Crystal  Space group  System  Method  Remark  Result
Si(111) with a single hydrogen atom chemisorbed on each first-layer silicon atom  -  etch step (*Si)3SiBr + HBr(g) → (*Si)2SiBr2 + *SiH (HBr breaking the Si-Si back bond), 1.15 nm² slab model  r²SCAN+rVV10  its k-points omit Γ, so the gap may be too wide  slab valence band maximum (VBM) including surface states, relative to vacuum, before reaction -5.25 eV; LUMO level of the slab before the etch step (E_vac = 0) -3.82 eV
the gas-phase dissociation ZnH⁺ → Zn⁺ + H  -  -  ωB97M-V//ωB97X-D3(BJ)  not checked against measurements  D(0 K) 2.51 eV
methylated amorphous SiO2 (a model of SiOCH), with 2.8 Si-CH3 and 1.4 OH per nm²  -  reaction O-H* + Ge2H6 → O-GeH2(GeH3)* + H2, 1.45 nm² cell, gas at 10 Pa  transition-state theory on rev-vdW-DF2//r²SCAN+rVV10  this method missed its lab check on sticking probabilities; one patch of a glass that a learned potential made; the slab may have a lower form  Arrhenius activation energy referenced to the adsorbed state at 250 °C 1.78 eV; log10 of the forward rate constant from the adsorbed state (s⁻¹) at 250 °C -5.3; log10 of the reverse rate constant in s⁻¹ at 250 °C -7.7; log10 of the reactive uptake coefficient at 250 °C -18.0
antipolar o-Hf0.5Zr0.5O2 (Pbca) with Ge substituted at 6.25% of the cation sites  -  lattice-matched to the polar phase's (111) plane under -2% biaxial strain, own minimum-energy orientation, cation disorder from a single Hf15Zr15Ge2O64 SQS  DFT-r2SCAN  not checked against measurements  minimum pseudocubic lattice parameter 4.988 Å; intermediate pseudocubic lattice constant 5.032 Å; longest pseudocubic lattice constant 5.214 Å
nickel  Fm-3m, #225  O interstitial migration, FM, p(H2O) = p(H2) = 1 bar, dilute limit assumed, compound formation neglected  r²SCAN + harmonic transition-state theory on rescaled RPBE geometries and vibrations  the same calculation in RPBE missed its lab check on diffusivities; this functional tends to overestimate metals' moments  log10 permeability in atoms/(m·s) at 100 °C -27.0; log10 permeability in atoms/(m·s) at 400 °C -5.8; log10 permeability in atoms/(m·s) at 800 °C 4.2
RuCp2 adsorbed on bare β-Mo2N(001)  -  coverage 0.69 × 10¹⁴ cm⁻², molecular state  vdW-DF2  the same calculation in r2SCAN+rVV10 missed its lab check; partly dissociated, with a bond stretched by over 18%; the surface is metastable, as it has a lower form; a bond of the surface opens  energy of adsorption, negative when adsorption is favorable -0.80 eV
Si(100)-(2×1), with one Cl on each dimer atom versus amorphous HfO2 with 6.7 OH per nm²  -  initial uptake of MoO2Cl2 after the inhibitor (dimethylamino)trimethylsilane (100 Pa; a full layer wherever it stays), precursor at 10 Pa  transition-state theory on r²SCAN+rVV10 (no better than guessing on published processes)  this method missed its lab check on sticking probabilities; first steps on ideal surfaces, not a film's selectivity; one patch of a glass that a learned potential made; the limits are for a further step that takes 1 s or no time; this approach missed its lab check on selectivity  log10(uptake rate on Cl-terminated Si / uptake rate on HfO2) at 250 °C (lower bound) -12.1; upper bound of log₁₀ of the uptake rate on chlorine-terminated silicon relative to HfO2 at 250 °C -5.6
bare RuAl(110)  -  C atom (bonded to 3 H and N; one of 6 alike) of intact adsorbed HfCp(NMe2)3, coverage 1.00 per nm²  r²SCAN on r²SCAN+rVV10 geometries  partly dissociated, with a bond stretched by over 18%; at best metastable, as a reacted form is lower  initial-state Bader charge of C (no core hole) 0.30 e; net Bader charge of the core-ionized carbon atom, core-hole charge included -0.81 e; adsorbate Bader electron gain in the core-hole state (overstates charge transfer) 0.60; full span of initial-state C 1s XPS shifts within the set of like atoms (highest − lowest) 0.76 eV
Li + V system (two neutral atoms in free space)  -  lowest state found, referenced to the free atoms  scalar-relativistic ωB97M-V  not checked against measurements  V(r = 1.3 Å) 5.225 eV; V(r = 1.4 Å) 3.760 eV; V(r = 1.5 Å) 2.466 eV; V(r = 1.6 Å) 1.513 eV; V(r = 1.8 Å) 0.238 eV; V(r = 2 Å) -0.503 eV
antipolar orthorhombic (Pbca) Hf0.5Zr0.5O2 with La on 6.25% of the cation sites and compensating vacancies on 1.56% of the O sites  -  clamped to the polar phase's (001) plane at 0% biaxial strain, in its own lowest orientation, one quasi-random Hf15Zr15La2O63 cell  DFT-PBEsol  not checked against measurements  total energy difference with respect to the Pca2_1 ferroelectric film -6.2 meV per formula unit
Cl-covered Si(001)-2×1  -  reaction SiCl2(g) + Cl* → SiCl3* (insertion in a surface bond) at a surface Ge atom next to Si, 2.36 nm² cell  ωB97M-V//r²SCAN+rVV10  not checked against measurements  activation energy with respect to the adsorbed reactant 0.39 eV; saddle-point energy relative to the separated reactants 0.05 eV; activation energy for the back reaction 1.96 eV; overall barrier height, largest energy difference between any state and a later, higher one 0.39 eV
reaction in which HO2⁻ in water oxidizes the silicon–silicon bond of the Si model cluster Si(SiH3)(OH)F-SiH3  -  1 M etchant, +3 explicit H2O, multi-step oxidation  r²SCAN-D4/SMD//B3LYP-D4  this method missed its lab check  Gibbs free energy of the reactant complex relative to the separated reactants at 25 °C -28.5 kJ/mol; G_rel of the 1st TS (Si–O formation with 2-fold H transfer, 25 °C, separated reactants as reference) 8.3 kJ/mol; ΔG(separated reactants → intermediate adduct) at 25 °C -34.0 kJ/mol; ΔG(isolated reactants → TS2) at 25 °C (Si-O forms while Si-Si and O-O break in TS2) -38.4 kJ/mol; Gibbs free energy of the product complex relative to the separated reactants at 25 °C -559.4 kJ/mol
the gas-phase dissociative ionization e⁻ + HCOOMe → CH3OCO⁺ + H + 2 e⁻  -  parent molecule: methyl formate  ωB97M-V//ωB97X-D3(BJ)  -  minimum energy thermochemically required for the reaction at 0 K 11.53 eV
cubic boron arsenide  -  In_B center, neutral point defects, number density 1·10²⁰ cm⁻³  PBEsol (partly with r²SCAN force constants) + T-matrix and Boltzmann transport  the same calculation in r2SCAN missed its lab check; from a small supercell, whose images affect the defect strongly  mean defect-induced phonon scattering rate at 1.5 THz 1.3 ns⁻¹; mean defect-induced phonon scattering rate at 2 THz 10 ns⁻¹; mean defect-induced phonon scattering rate at 3 THz 140 ns⁻¹; mean defect-induced phonon scattering rate at 4 THz 71 ns⁻¹; mean defect-induced phonon scattering rate at 6 THz 61 ns⁻¹; mean defect-induced phonon scattering rate at 8 THz 44 ns⁻¹
amorphous InGaZnO4 (cooled at 3 K/ps)  -  O atom (bonded to 1 In and 3 Zn; 3.90 Å from the defect) at an O vacancy holding one H (charge +1; as H on metal; the missing O was bonded to 3 In and 1 Zn; nearest metals In at 2.1 Å, In at 2.1 Å, In at 2.5 Å, Zn at 2.7 Å and Ga at 3.1 Å)  DFT-r2SCAN  not checked against measurements; a learned potential made the glass; without the cell's charged background, about 0.2 eV higher per unit of positive charge; with the core hole its sign may differ  O 1s XPS binding energy shift (initial-state approximation) referenced to the mean of all O sites in the defect-free film 0.12 eV; initial-state ΔBE(O 1s) vs. the same atom without the defect 0.17 eV
CH3C(C)NCCH adsorbed on CoSi(100) exposing both Co and Si atoms  -  -  r²SCAN+rVV10//rev-vdW-DF2  the same calculation in rev-vdW-DF2 missed its lab check; the slab's lower magnetic state isn't used  formation energy (gas-phase references: CH4, NH3, H2) 7.32 eV
silicon–chlorine bond cleavage by HF in aqueous media on a halogen-etched silicon surface modeled as a SiH(SiH3)2–Cl cluster  -  with 3 extra explicit water molecules and 1 M etchant, via an associative route  PBE0-D3(BJ)/SMD//B3LYP-D4  this method missed its lab check  Gibbs free energy of the reactant complex relative to the separated reactants at 25 °C 29.5 kJ/mol; G_rel of the 1st TS (Si–F formation with 2-fold H transfer, 25 °C, separated reactants as reference) 37.0 kJ/mol; ΔG(separated reactants → intermediate adduct) at 25 °C 8.7 kJ/mol; Gibbs free energy of the product complex relative to the separated reactants at 25 °C -3.1 kJ/mol
Si–N bond scission by NH4⁺/HF2⁻ in water for the Si(NH2)3-NH2 cluster model of silicon nitride  -  associative reaction path, 1 M etchant as a preformed complex, 3 added explicit waters  r²SCAN-D4/SMD//B3LYP-D4  this method missed its lab check; ωB97M-V's Si-N barriers are far below those from measured etch rates  activation free energy at 25 °C (largest rise from the reactants or any earlier minimum) 25.2 kJ/mol; log10(k_Eyring/s⁻¹) per bond at 25 °C with 1 mol/L pre-associated etchant 8.4
Si-for-Al and C-for-N co-substitution pair at the (10-10) 180° domain wall of wurtzite-structure AlN  -  zigzag-type IDB*, q = 0, defect coordinates (0.333, 0.667, 0) and (-0.333, 0.333, 0) referred to the non-polar parent structure, defect coverage of one per 93 Å² of wall, planar wall displacement  PBEsol on r²SCAN+rVV10 geometries  not checked against measurements  overall migration barrier of the domain wall past the defect in the easier direction 3.176 eV; E_a for domain-wall motion past the defect (overall, hard direction) 3.231 eV; domain-wall propagation barrier in the absence of the defect, at equal wall area 2.868 eV
zinc-blende AlAs  F-43m  Se on As's site, charge +1, no free-carrier scattering, 1e20 defects/cm³  PBEsol (partly with r²SCAN force constants) + T-matrix and Boltzmann transport  the same calculation in r2SCAN missed its lab check on dopants that give free carriers; the defect's scattering is probably a little low; the change in the bonds probably reaches beyond the atoms calculated  avg. phonon-defect scattering rate (ΔIFC only, f = 0.5 THz) 0.00069 ns⁻¹; avg. phonon-defect scattering rate (ΔIFC only, f = 1 THz) 0.013 ns⁻¹; avg. phonon-defect scattering rate (ΔIFC only, f = 1.5 THz) 0.10 ns⁻¹; avg. phonon-defect scattering rate (ΔIFC only, f = 2 THz) 0.93 ns⁻¹; avg. phonon-defect scattering rate (ΔIFC only, f = 3 THz) 6.8 ns⁻¹; avg. phonon-defect scattering rate (ΔIFC only, f = 4 THz) 4.1 ns⁻¹
the reaction SiBrI3* → SiBrI2* + I* on Si-terminated tetragonal WSi2(112)  -  -  harmonic transition-state theory on rev-vdW-DF2  this method missed its lab check on barriers  base-10 logarithm of the per-site reverse rate constant in s⁻¹ at 300 °C and unit coverages 8.7; log10 of the reaction probability per incident gas molecule at 300 °C 0.0
bare molybdenum(110)  -  reaction [C4H9O3P]H* + HfCl4 → [C4H9O3P]HfCl3* + HCl at a full inhibitor layer of butylphosphonic acid (bound by BuPO3H2 → PC4H10O3* + ½ H2; 5.9 per nm²), lateral cell area 1.54 nm², under 10 Pa of gas  transition-state theory on optB88-vdW//r²SCAN+rVV10  not checked against measurements; from a constrained structure, not a true saddle; the final products' energy is unknown; with estimated vibrations  log10 of net reaction events per site per second at 150 °C, disregarding competing reactions -50.2; log10 of net reaction events per site per second at 250 °C, disregarding competing reactions -40.6; log10 of net reaction events per site per second at 350 °C, disregarding competing reactions -34.1
Ge(100)-(2×1), with one Cl on each dimer atom  -  etch step (*Ge)GeCl3 + *Ge-Cl → *Ge-*Ge + GeCl4(g), where the two that stay were already bonded before the step (GeCl4 leaving, with a neighbour's Cl; once the site has reacted with 2 HCl), 1.28 nm² cell  HSE06-D3(BJ)//r²SCAN+rVV10 with a ωB97M-V cluster correction  not checked against measurements; includes the strain of a crowded layer  reaction energy to the adsorbed products, before desorption 0.82 eV
gaseous TaCl4I⁺  -  doublet, cation of: tetrachloroiodotantalum  ωB97X-D3(BJ)  -  maximum Hirshfeld atomic spin population for Cl 0.21; Hirshfeld spin density on I 0.77
Zn-site-doped ZnO (P63mc, [Sc]/([Sc]+[Zn]) = 2.78%, N_Sc = 1.2×10²¹ cm⁻³)  -  regularly spaced neutral dopants, constrained to the pristine r2SCAN cell, no SO coupling  HSE06 on r²SCAN geometries  not checked against measurements  Fermi energy measured from the bottom of the conduction band in the dopant-free host with as many added electrons and a uniform neutralizing background 1.214 eV
amorphous GaZnO_x (Ga/Zn = 5/1)  -  O atom (neighbours Ga at 1.86 Å (which has 4 O), Zn at 1.94 Å (4 O), Ga at 2.03 Å (4 O); 2.26 Å from the defect) at an O vacancy holding two H (charge +1; as one H on metal and a hydroxyl; the missing O was bonded to 3 Ga; nearest metals Ga at 1.8 Å, Ga at 1.9 Å, Ga at 2.3 Å, Zn at 2.8 Å and Ga at 3.0 Å)  HSE06 on r²SCAN geometries  not checked against measurements; a learned potential made the glass; this form is never the stable one in HSE06  ¹⁷O isotropic hyperfine coupling constant -86.0 MHz; oxygen-17 principal hyperfine parameter A of smallest magnitude -72.0 MHz; intermediate-magnitude principal value of the ¹⁷O hyperfine tensor -73.0 MHz; ¹⁷O hyperfine coupling A_zz (largest-magnitude principal value) -112 MHz
HfO2/SiO2/strained-Si0.5Ge0.5(001) stack (Si in-plane lattice parameter)  -  Si atom (bonded to 4 Si at 2.34 to 2.37 Å; 1.9 Å into the Si0.5Ge0.5 from the Si0.5Ge0.5/SiO2 interface at the channel's upper face) in a stack  r²SCAN ΔSCF on HSE06 geometries  atoms' shifts narrowly missed their lab check; one small model of the interface; the alloy is an ordered stand-in; the frozen core made Si's shifts 12% too large in test molecules  Si 2p BE shift (reference: mean peak position inside the Si0.5Ge0.5) -0.15 eV
polar Pca2₁ phase of HfO2 with 3.12 cat.% Ba and compensating vacancies on 1.56% of O sites  -  (001) layer under equibiaxial strain of +1%, one Hf31BaO63 special quasi-random cell, domain-wall-free polarization reversal through the tetragonal phase  DFT (LDA)  not checked against measurements; the tetragonal structure is no minimum here, so the path may pass by others  ferroelectric switching barrier 77.8 meV per formula unit; energy offset of the reversed-polarization state from the starting state, without dopant migration 44.8 meV per formula unit; c-axis spontaneous polarization, half the polarization change on switching 48.7 μC/cm²
aqueous Zr–N bond cleavage by H2O2 (O–O bond intact) in the Zr(OH)3-NHZr(OH)3 cluster model of an oxidized zirconium nitride surface  -  3 additional explicit waters, etchant concentration 1 mol/L, via initial coordination of the entering group to the metal  ωB97M-V/SMD//B3LYP-D4  this method missed its lab check; includes the metal's uptake of water; the metal may hold too few waters; forms with a further bridge, which can be much lower, were left out  electronic energy change from the isolated reactants to the product complex -263.5 kJ/mol
vdW heterobilayer (top layer SnS2, bottom layer HfS2, 0° twist, AbC BcA stacking)  -  stacking order: bottom → top, anions: uppercase, in-plane lattices: strained to match  optB86b-vdW  not checked against measurements  electrostatic potential jump from the vacuum below to the vacuum above -72.2 mV; interlayer shear mode frequency in the rigid-layer approximation 13.4 1/cm; rigid-layer LBM frequency 31.7 1/cm
(CH3)2NNH2* → CH3N(CH2)NH2* + H* on W(110)  -  -  harmonic transition-state theory on rev-vdW-DF2  this method missed its lab check on barriers  log10 k_f(200 °C) in s⁻¹ 8.9; log10 k_f(300 °C) in s⁻¹ 9.5; log10 k_f(400 °C) in s⁻¹ 9.9; base-10 logarithm of the per-site reverse rate constant in s⁻¹ at 300 °C and unit coverages 1.1; log10 of the reaction probability per incident gas molecule at 300 °C 0.0
bare a-Al2O3  -  reaction Hf(NMe2)4 → Hf(NMe2)3* + NMe2* (Hf(NMe2)4 = tetrakis(dimethylamido)hafnium) at a full inhibitor layer of (dimethylamino)trimethylsilane (bound by SiMe3(NMe2) → SiC4H12N* + CH3*; 0.9 per nm²), lateral cell area 1.11 nm², under 10 Pa of gas  transition-state theory on rev-vdW-DF2//r²SCAN+rVV10  not checked against measurements; an unconfirmed saddle; one patch of a glass that a learned potential made; with estimated vibrations  log10 of the forward rate constant from the adsorbed state (s⁻¹) at 250 °C -6.9